Calculated properties

Compound  Case  Theory  Remark  Result
pristine Ru(0001)  C atom (bonded to H and 2 C, and to 2 Ru of the surface; one of 2 alike) of intact adsorbed (2,4-dimethylpentadienyl)(ethylcyclopentadienyl)ruthenium, adsorption density 0.99 nm⁻²  r2SCAN ΔSCF on r2SCAN+rVV10 geometries  not checked against measurements; partly dissociated, with a bond stretched by over 18%  core-level C 1s binding-energy shift (relative to C bonded to H, 2 C and Ru in gaseous Ru(EtCp)(dmpd), 1.43, 1.43 and 2.20 Å from its heavy neighbours, after adding the adsorbate-free surface's work function) -0.20 eV; initial-state part of the C 1s shift (relative to C bonded to H, 2 C and Ru in gaseous Ru(EtCp)(dmpd), 1.43, 1.43 and 2.20 Å from its heavy neighbours, after adding the adsorbate-free surface's work function) 2.37 eV; final-state (screening) part of the C 1s shift (relative to C bonded to H, 2 C and Ru in gaseous Ru(EtCp)(dmpd), 1.43, 1.43 and 2.20 Å from its heavy neighbours, after adding the adsorbate-free surface's work function) -2.57 eV
bare α-Al2O3(0001)  C atom (in CH3Zn; bonded to 3 H and Zn) of reacted ZnMe2 (split into CH3Zn (on O) and CH3 (on Al)), coverage 0.73 per nm²  PBEsol ΔSCF on r2SCAN+rVV10 geometries  not checked against measurements; other products may be lower  core-level C 1s binding-energy shift (relative to C bonded to 3 H and Zn in gaseous ZnMe2) -1.52 eV
OH-terminated m-HfO2(-111) (terminal OH: 2.3 nm⁻², bridging OH: 2.3 nm⁻²)  C atom (in C7H9Ru; bonded to H, 2 C and Ru; one of 4 alike) of the adsorbed product of the step O-H* + Ru(EtCp)(dmpd) → O-Ru(EtCp)* + Hdmpd (dmpd = 2,4-dimethylpentadienyl), adsorption density 0.76 nm⁻²  HSE06 ΔSCF on r2SCAN+rVV10 geometries  not checked against measurements; the product may have lower forms  core-level C 1s binding-energy shift (relative to C bonded to H, 2 C and Ru in gaseous Ru(EtCp)(dmpd), 1.42, 1.43 and 2.20 Å from its heavy neighbours) 0.11 eV
SiO2(101) (α-cristobalite, single SiOH: 4.9 nm⁻²)  C atom (in C6H20HfLaN3O2; bonded to 3 H and N; one of 5 alike) of the adsorbed product of the step La-O-H* + Hf(NMe2)4 → La-O-Hf(NMe2)3* + HNMe2 (earlier: LaCp3 binds at O-H and loses Cp as CpH, then H2O replaces the grafted group's Cp with OH, releasing CpH (twice)), adsorption density 0.61 nm⁻²  PBEsol ΔSCF on r2SCAN+rVV10 geometries  not checked against measurements; the product may have lower forms  core-level shift (CLS) of C 1s referenced to the C atom with 3 H and one N as nearest neighbors in an isolated Hf(NMe2)4 molecule 0.09 eV
4H-SiC  Ge_Si-V_C pair, 4H polytype, charge +2, on the C site with 4 Si at 1.89 Å and the Si site with 4 C at 1.89 to 1.90 Å, atom: C with 3 Si at 1.87 to 1.91 Å and 1 Ge at 1.95 Å, 2.0 Å from the defect  PBEsol ΔSCF on r2SCAN geometries  such values missed their lab check  carbon 1s core-electron binding energy minus its value at the same site in the defect-free lattice 0.85 eV; ΔEB(C 1s) relative to the perfect-crystal C site average 0.87 eV
pristine Mo(110)  C atom (in CO; bonded to O, and to 3 Mo of the surface) of the adsorbed product of the step CoCp(CO)2 → Co(C5H5)(CO)* + CO*, adsorption density 0.89 nm⁻²  RPBE ΔSCF on r2SCAN+rVV10 geometries  not checked against measurements; the product may have lower forms  C 1s core-level shift relative to C bonded to O and Co in gas-phase CoCp(CO)2, after adding the work function of the adsorbate-free surface -3.58 eV
clean RuAl(110)  C atom (bonded to O and 2 C, and to Ru of the surface; one of 2 alike) of intact adsorbed hexafluoroacetylacetone (enol), adsorption density 1.00 nm⁻²  PBEsol ΔSCF on r2SCAN+rVV10 geometries  not checked against measurements  core-level C 1s binding-energy shift (relative to C bonded to O and 2 C in gaseous Hhfac, 1.31, 1.36 and 1.52 Å from its heavy neighbours, after adding the adsorbate-free surface's work function) -3.57 eV
bare a-InGaZnO4 surface  C atom (in CF; bonded to F, and to O and Ga of the surface) of reacted CF2 (split into CF (on Ga and O) and F (on Ga and Zn)), adsorption density 0.86 nm⁻²  r2SCAN ΔSCF on r2SCAN+rVV10 geometries  not checked against measurements; one small patch, and a learned potential made the glass; other products may be lower; less sure, as electrons probably drifted into a level that the hole pulls down  shift in C 1s core ionisation energy relative to carbon attached to 2 F in CF2 gas -3.16 eV; core-hole screening part of the C 1s CLS relative to C coordinated to 2 F in an isolated CF2 molecule -3.86 eV
β-Si3N4(0001) surface with 6.0 NH2 and 6.0 NH groups per nm²  C atom (in C9H24HfN3; bonded to 3 H and N; C-N 1.45 Å) of the adsorbed product of the step N-H* + Hf(NEtMe)4 → N-Hf(NEtMe)3* + HNEtMe, adsorption density 0.67 nm⁻²  r2SCAN ΔSCF on r2SCAN+rVV10 geometries  not checked against measurements; the product may have lower forms  C 1s core-electron binding energy (CEBE) relative to that of C with 3 H and one N as bonded neighbors in the free TEMAH molecule -1.24 eV; initial-state C 1s CLS (ref. C bound to 3 H and N in TEMAH gas) -0.45 eV; screening part of the C 1s CLS (ref. C bonded to 3 H and N in TEMAH gas) -0.79 eV
pristine Ir(111)  C atom (in C9H15Pt; bonded to 2 H and C, and to Ir of the surface) of the adsorbed product of the step Pt(MeCp)Me3 → C9H15Pt* + H* (Pt(MeCp)Me3 dissociates at a C-H bond of the ring's methyl), adsorption density 0.98 nm⁻²  r2SCAN ΔSCF on r2SCAN+rVV10 geometries  not checked against measurements; the product may have lower forms  core-level C 1s binding-energy shift (relative to C bonded to 3 H and C in gaseous Pt(MeCp)Me3, after adding the adsorbate-free surface's work function) -1.47 eV; initial-state part of the C 1s shift (relative to C bonded to 3 H and C in gaseous Pt(MeCp)Me3, after adding the adsorbate-free surface's work function) 1.64 eV; final-state (screening) part of the C 1s shift (relative to C bonded to 3 H and C in gaseous Pt(MeCp)Me3, after adding the adsorbate-free surface's work function) -3.11 eV
clean TiN(100)  C atom (in C5H9O2; bonded to 4 C) of reacted tBuCOOH (split into C5H9O2 (on Ti) and H (on Ti)), adsorption density 0.86 nm⁻²  RPBE ΔSCF on r2SCAN+rVV10 geometries  not checked against measurements; other products may be lower; the hole is probably overscreened in this small cell; a charge-transfer final state, so the main line may lie higher  core-level C 1s binding-energy shift (relative to C bonded to 4 C in gaseous tBuCOOH, after adding the adsorbate-free surface's work function) -2.35 eV
Si(100)-(2×1), with one OH and one H on each dimer, and every OH on the same side of the row  C atom (bonded to 2 H, C and Al; one of 3 alike) of intact adsorbed AlEt3, coverage 0.85 per nm²  PBEsol ΔSCF on r2SCAN+rVV10 geometries  not checked against measurements  C 1s core-level shift vs. C bonded to 2 H, C and Al in gas-phase Al(C2H5)3 -2.28 eV
pristine Cu(111)  C atom (bonded to 2 O and C) of intact adsorbed tBuCOOH, adsorption density 1.14 nm⁻²  r2SCAN ΔSCF on r2SCAN+rVV10 geometries  not checked against measurements  core-level C 1s binding-energy shift (relative to C bonded to 2 O and C in gaseous tBuCOOH, after adding the adsorbate-free surface's work function) -2.16 eV; initial-state part of the C 1s shift (relative to C bonded to 2 O and C in gaseous tBuCOOH, after adding the adsorbate-free surface's work function) 1.52 eV; final-state (screening) part of the C 1s shift (relative to C bonded to 2 O and C in gaseous tBuCOOH, after adding the adsorbate-free surface's work function) -3.68 eV